1. step [SiF3(SiH2BH3)]⁻ + H2O2 → [SiF3(OSiH2BH3)]⁻ + H2O in aqueous medium, un-ionized molecules at 1 M in pure water, without explicit solvation: PBE0-D3(BJ)/SMD//B3LYP-D4 (remark: checked against only a few measurements) Gibbs energy of reaction at 25 °C -501.2 kJ/mol
2. MgO (space group Fm-3m), Mn on Mg's site, charge 0, spin 5/2, about Oh symmetry, nucleus: Mg with 6 O at 2.06 to 2.11 Å, 4.22 Å from the atom with the most spin, mean of 6 alike: r2SCAN on HSE06 geometries (remark: the isotropic part lacks core polarization) isotropic ²⁵Mg hyperfine coupling a -0.47 MHz, axial ²⁵Mg hyperfine coupling b (A∥ = a + 2b) -0.09 MHz
3. tungsten (space group Pm-3n, #223), migration of the phosphorus interstitial: PBEsol on rescaled r2SCAN geometries (remark: not checked against measurements) migration barrier for diffusion in three dimensions (without zero-point energy) 0.49 eV, migration barrier for diffusion in three dimensions (with zero-point energy from r2SCAN) 0.47 eV
4. ordered Hf0.5Zr0.5O2 (space group Pc, #7), tantalum–strontium defect pair (Ta(Hf)–Sr(Hf)), polar orthorhombic phase, Hf and Zr in alternate (001) planes, charge 0, spin 1/2, about C1 symmetry, nucleus: O with 1 Hf at 2.08 Å, 1 O at 2.08 Å, 1 Zr at 2.10 Å and 1 Sr at 2.33 Å, with the most spin: HSE (remark: this charge is never the stable one) principal ¹⁷O hyperfine value (smallest in size) 40.6 MHz, principal ¹⁷O hyperfine value (middle in size) 41.7 MHz, principal ¹⁷O hyperfine value (largest in size) -248 MHz, core-polarization part of the isotropic ¹⁷O hyperfine coupling 82.8 MHz
5. amorphous gallium zinc oxide with an atomic Ga:Zn ratio of 1:1, Ga atom (bonded to 4 O; 3.36 Å from the defect) at an O vacancy holding one H (charge +1; as H on metal; the missing O was bonded to 2 Ga and 1 Zn; nearest metals Ga at 1.8 Å, Zn at 2.1 Å, Ga at 2.8 Å, Zn at 2.9 Å and Ga at 3.2 Å): r²SCAN (remark: such values missed their lab check; a learned potential made the glass) quadrupole coupling C_Q of ⁷¹Ga -17.7 MHz, field-gradient asymmetry η 0.62
6. amorphous In-Ga-Zn oxide (In:Ga:Zn = 1:3:6), H atom (neighbours Ga at 1.64 Å (which has 3 O), In at 2.06 Å (5 O); nearest O at 2.52 and 2.70 Å) at an O vacancy with one H 2.8 Å away (charge 0; as H on metal; the missing O was bonded to 2 In, 1 Ga and 1 Zn; the metals nearest to the vacant site are In at 1.2 Å, Zn at 1.9 Å, Ga at 2.5 Å, In at 3.2 Å and Zn at 3.4 Å): HSE06 on r2SCAN geometries (remark: not checked against measurements; a learned potential made the glass; it may ionize in a larger cell; this form is never the stable one in HSE06) isotropic ¹H hyperfine coupling 17.6 MHz, principal ¹H hyperfine value (smallest in size) 15.9 MHz, principal ¹H hyperfine value (middle in size) 16.1 MHz, principal ¹H hyperfine value (largest in size) 20.6 MHz
7. adsorbed Ti monomer on compressively strained Ru(0001) (3%, biaxial): RPBE (remark: the same calculation in r2SCAN+rVV10 missed its lab check on metal adatoms) adsorption energy from the free atom (negative if bound) -5.467 eV
8. rutile titania (space group P4_2/mnm, #136), substitutional tantalum on the titanium site (Ta(Ti)), charge 0, spin 1/2, about C2v symmetry, nucleus: Ti with 6 O at 1.86 to 2.03 Å, 2.86 Å from the atom with the most spin, the higher in isotropic coupling's size of 2 such: DD-PBE0 on HSE06 geometries (remark: hardly checked against measurements for such a metal; the defect's images may have set the spin's place; much of the isotropic part may be the PAW potential's error; the orbital term is left out, and may be large) isotropic ⁴⁷Ti hyperfine coupling a 3.08 MHz
9. Ga(OH)2(H2O)-AsH2 + Cl2 reaction in water (Ga–As bond oxidation, cluster model of GaAs), 3 additional explicit water molecules, 1 M etchant, stepwise oxidation: ωB97M-V/C-PCM//B3LYP-D4 (remark: this method missed its lab check; includes the metal's uptake of water; the metal may hold too few waters) Gibbs energy of the reactant complex relative to the separated reactants (25 °C) -0.5 kJ/mol, Gibbs energy of the intermediate relative to the separated reactants (with the bond whole and no new group other than water on the metal after the oxidant has split, 25 °C) -176.0 kJ/mol, Gibbs energy of the second transition state relative to the separated reactants (Ga-Cl forms and Ga-As breaks, 25 °C) -165.0 kJ/mol, Gibbs energy of the product complex relative to the separated reactants (25 °C) -290.9 kJ/mol
10. gaseous COI2, name: diiodooxocarbon: G0W0@ωB97X-D3(BJ)//ωB97X-D3(BJ) binding energy of occupied level 1 (counted from the highest, with levels of like energy grouped) 9.9 eV, binding energy of occupied level 2 (counted from the highest, with levels of like energy grouped) 10.3 eV, binding energy of occupied level 3 (counted from the highest, with levels of like energy grouped) 10.5 eV, binding energy of occupied level 4 (counted from the highest, with levels of like energy grouped) 10.8 eV, binding energy of occupied level 5 (counted from the highest, with levels of like energy grouped) 11.0 eV, binding energy of occupied level 6 (counted from the highest, with levels of like energy grouped) 15.7 eV
11. hydroxylated monoclinic ZrO2(-111), with 4.5 bridging OH per nm², F atom (bonded to Si, and to Zr of the surface; one of 2 alike) of intact adsorbed SiF4, coverage 0.75 per nm²: r2SCAN+rVV10 (remark: a bond of the surface opens) bond length F-Si 1.72 Å, bond length F-Zr (to the surface) 2.38 Å, height above the adsorbate-free surface's top heavy atom 0.6 Å
12. Ni2Al3 (space group P-3m1), Ga migration by the vacancy mechanism, on Al's site, paired with a vacancy of Al, rich limits set by the pure elements or spontaneous vacancies, ignoring other compounds: RPBE on r2SCAN geometries (remark: the same calculation in r2SCAN missed its lab check; an upper bound; diffusion in real samples may be far faster) activation energy of diffusion with equilibrium vacancies (Ni-rich) 2.42 eV, activation energy of diffusion with equilibrium vacancies (Al-rich) 3.41 eV
13. alpha-cristobalite SiO2 (101) surface carrying 4.9 × 10¹⁴ single silanols/cm², band of the skeletal bend at C bonded to O and Ru (mixed with the symmetric Ru-C stretch of C bonded to O and Ru; skeletal bend at Ru bonded to six C and O; the 2nd highest in wavenumber of 3 such; one mode per cell) at the reacting site after the step Ru(chd)(CO)3 → Ru(chd)(CO)2* + CO (chd = 1,3-cyclohexadiene), cell area 1.6 nm²: r2SCAN+rVV10 (remark: not checked against measurements; the product may have lower forms) infrared intensity (per cell, field normal to the surface) 0.0 km/mol
14. amorphous Si3N4 with F and NH surface densities of 4.3 and 4.3 nm⁻², respectively, etch step (*N)2SiF2 + H(g) → (*N)SiF2• + *NH (H• breaking the Si-N back bond, from the N side; once the site has reacted with 1 HF), 1.16 nm² cell, site where one silicon atom initially has bonds of 1.58 and 1.58 Å to fluorine and 1.72 and 1.74 Å to nitrogen and loses the 1.74 Å bond: RPBE//r2SCAN+rVV10 (remark: r2SCAN+rVV10 missed its lab check on barriers; a lower path may exist; its edge-sharing tetrahedra may be unusually reactive; one patch of a glass that a learned potential made; one site of one small amorphous model; semilocal DFT tends to lower or remove radicals' barriers; the surface is metastable, as it has a lower form) activation barrier (from the adsorbed state) 1.09 eV, transition-state energy (relative to the separated reactants) 1.18 eV, reverse barrier 1.72 eV, overall barrier (largest rise from any state to a later one) 1.18 eV
15. IrO(acac)/Ir(100) adsorption system, acac: acetylacetonate: r2SCAN+rVV10//rev-vdW-DF2 (remark: the same calculation in rev-vdW-DF2 missed its lab check) formation energy (against Ir(s), CH4(g), H2O(g) and H2(g)) 5.22 eV
16. gaseous IrCp(CO)(NCMe)⁺, doublet, rearranged, cation of: (acetonitrile)(carbonyl)(cyclopentadienyl)iridium: ωB97X-D3(BJ) zero-point energy 3.857 eV
17. silicon, tin–sulfur defect pair (Sn(Si)–S(Si)), charge +1, spin 1/2, about C3v symmetry, nucleus: Si with 4 Si at 2.36 Å, 5.85 Å from the atom with the most spin, mean of 3 alike: HSE (remark: probably depends on the cell's size; the isotropic part lacks core polarization) principal ²⁹Si hyperfine value (smallest in size) -12.9 MHz, principal ²⁹Si hyperfine value (middle in size) -12.9 MHz, principal ²⁹Si hyperfine value (largest in size) -14.0 MHz
18. H-decorated V_O near the interface between amorphous HfO2 and monolayer WS2, within non-crystalline HfO2, 1.1 Å from interface no. 1: r2SCAN+rVV10 (remark: one site in one model; the defect moves or rebonds away from this site; a lower structure may be missing; not checked against measurements) binding energy (positive if bound) relative to a free H atom (Fermi level at the CBM of monolayer WS2) 2.41 eV
19. amorphous gallium zinc oxide with an atomic Ga:Zn ratio of 2:1, O atom (neighbours Zn at 1.96 Å (which has 5 O), Zn at 1.98 Å (5 O), Ga at 2.00 Å (4 O), Zn at 2.02 Å (4 O)), pristine, quenched model 2, 1 eV broadening, energies calibrated against the measured ZnO peak: r2SCAN with half a core hole (remark: not checked against measurements; a learned potential made the glass) peak cross-section of the O K-edge absorption (1st of 3 peaks) 0.95 Mb, peak cross-section of the O K-edge absorption (2nd of 3 peaks) 1.03 Mb, peak cross-section of the O K-edge absorption (3rd of 3 peaks) 0.47 Mb
20. Hf0.5Zr0.5O2 on SiO2/Si(001), Zr atom (bonded to 6 O at 1.96 to 2.17 Å; 2.6 Å from the defect's centre; 0.2 Å into the amorphous SiO2 from the SiO2/Hf0.5Zr0.5O2 interface nearest the channel's lower face) at an O vacancy (charge 0; 0.8 Å into the amorphous SiO2 from the SiO2/Hf0.5Zr0.5O2 interface nearest the channel's lower face) in a stack: PBEsol ΔSCF on HSE06 geometries (remark: atoms' shifts narrowly missed their lab check; one small model of the interface; atoms move off their sites; a final state kept from drawing electrons into an empty level; includes this model's interface dipole) core-level Zr 3d binding-energy shift (relative to the mean line inside the amorphous Hf0.5Zr0.5O2 without the defect) 0.06 eV, initial-state part of the Zr 3d shift (relative to the mean line inside the amorphous Hf0.5Zr0.5O2 without the defect) -0.11 eV, final-state (screening) part of the Zr 3d shift (relative to the mean line inside the amorphous Hf0.5Zr0.5O2 without the defect) 0.17 eV
21. C on Si's site with added F near the interface of SiO2 on the polar faces of 4H-SiC, 5.8 Å into the 4H-SiC from interface 1, the Si face, (0001), of 4H-SiC against SiO2: HSE (remark: one site in one model; not checked against measurements) binding energy (positive if bound) relative to a free F atom (charge +1 before and after) 1.44 eV, binding energy (positive if bound) relative to a free F atom (charge 0 before and after) -0.66 eV, binding energy (positive if bound) relative to a free F atom (Fermi level at mid-gap of 4H-SiC) -0.32 eV, binding energy (positive if bound) relative to a free F atom (Fermi level at the CBM of 4H-SiC) 0.88 eV
22. LiTaO3 (space group R3c), cleavage on the (10-11) plane, LiNbO3-type structure, a corrugated cut whose sides interlock by 0.60 Å, with O outermost on both sides: PBEsol on rescaled r2SCAN geometries (remark: not checked against measurements; may depend on the slab's thickness; this cut was chosen for its relaxed work, and a flat one may break fewer bonds) rigid work of separation (both faces together, unrelaxed) 5.64 J/m²
23. aluminum nitride, magnesium–calcium defect pair (Mg(Al)–Ca(Al)), charge -1, spin 1/2, about Cs symmetry, nucleus: Al with 4 N at 1.89 Å, 4.15 Å from the atom with the most spin, mean of 2 alike: HSE (remark: the isotropic part lacks core polarization) principal ²⁷Al hyperfine value (smallest in size) 0.21 MHz, principal ²⁷Al hyperfine value (middle in size) 0.30 MHz, principal ²⁷Al hyperfine value (largest in size) 1.01 MHz
24. rhombohedral LaAlO3 (space group R-3c), Cu on Al's site: HSE (remark: this charge state isn't settled) distance from the Cu atom to its nearest neighbour, O (charge -1) 1.97 Å, displacement of the Cu atom from the lattice site (charge -1) 0.00 Å, distance from the Cu atom to its nearest neighbour, O (charge -2) 2.08 Å, displacement of the Cu atom from the lattice site (charge -2) 0.01 Å
25. cubic indium sesquioxide, vacancy–magnesium defect pair (V(In)–Mg(In)), In sites: CN = 6 to O, d_avg = 2.18 Å, and CN = 6 to O, d_avg = 2.19 Å, M = 0 μB (q = -2), 1 μB (q = -3), metastable at q = -2: HISS (remark: one charge is never the lowest (negative U); a lower electronic state was found; the pair isn't bound at some charges; one vibration describes it poorly; such values missed their lab check) Huang Rhys factor (charge -2, from the geometry of charge -3) 56, effective phonon energy (charge -2, along the -2/-3 configuration coordinate) 60 meV, effective phonon energy (charge -3, along the -2/-3 configuration coordinate) 35 meV
26. one B atom on free-standing monolayer 1H-MoS2 with a double S vacancy spanning both faces at minimum separation: r2SCAN+rVV10 (remark: barely checked against measurements) binding energy (at its deepest site, against the free atom, positive if bound) 5.54 eV, energy relative to an adatom on the pristine sheet (at its deepest site) -2.74 eV
27. adsorbed SiH4 reacting with adsorbed I to give adsorbed SiH3 plus adsorbed HI on the Si-terminated (10-12) surface of TaSi2 precovered with 6.5 I per nm², surface cell area 1.53 nm²: harmonic transition-state theory on rev-vdW-DF2 (remark: this method missed its lab check on clean surfaces' barriers; the surface itself rearranges; an adsorbed state may be short-lived; the barrier may be far too high, as the path may not begin at the reactant's lowest pose; the search may have missed a lower arrangement of the layer) log10 of the forward rate constant in s⁻¹ (200 °C, per site at unit coverages) -4.1, log10 of the forward rate constant in s⁻¹ (300 °C, per site at unit coverages) -1.6, log10 of the forward rate constant in s⁻¹ (400 °C, per site at unit coverages) 0.2
28. cubic yttrium(III) oxide, substitutional aluminum on the yttrium site (Al(Y)), yttrium site having 6 oxygen neighbours, mean distance 2.28 Å, excess of spin-up over spin-down worth 2 μB at charge +2 and 1 μB at charge +1: r²SCAN (remark: one charge would lose its carrier to a band; from an extrapolated curve; such values missed their lab check) relaxation energy (charge +2, from the geometry of charge +1) 0.63 eV, Huang Rhys factor (charge +2, from the geometry of charge +1) 16
29. NH2 adsorbed on Mo(321) with a precoverage of 14.4 NH nm⁻², surface cell area 1.11 nm²: rev-vdW-DF2 (remark: this method missed its lab check on clean surfaces; the search may have missed a lower arrangement of the layer) formation energy (against NH3(g) and H2(g)) -1.32 eV, change in adsorption energy from the clean surface (positive if weaker) 0.40 eV
30. H atom transfer from adsorbed SiHF to the Si-terminated Mo5Si3(110) surface, leaving SiF*: r2SCAN+rVV10//rev-vdW-DF2 (remark: not checked against measurements) reaction energy (each species adsorbed separately) -0.24 eV
31. amorphous In-Zn oxide (In:Zn = 1:1), In atom (with a share of the trapped electrons; neighbours O at 2.11, 2.11 and 2.18 Å; nearest metal Zn at 2.90 Å; 1.37 Å from the defect) at an O vacancy (charge 0; the missing O was bonded to 2 In and 2 Zn; nearest metals In at 1.4 Å, Zn at 1.7 Å, In at 2.6 Å, Zn at 2.7 Å and Zn at 3.0 Å): r2SCAN ΔSCF (remark: not checked against measurements; a learned potential made the glass; it may ionize in a larger cell) core-level In 3d binding-energy shift (relative to its element's mean in the defect-free film) -0.46 eV
32. MoO2Cl2* + SiI3* → MoO2Cl* + SiClI3* on Si-terminated h-MoSi2(10-11): harmonic transition-state theory on rev-vdW-DF2 (remark: this method missed its lab check on barriers; a lower path, on which other bonds change too, may exist) log10 of the backward rate constant in s⁻¹ (300 °C, per site at unit coverages) 1.2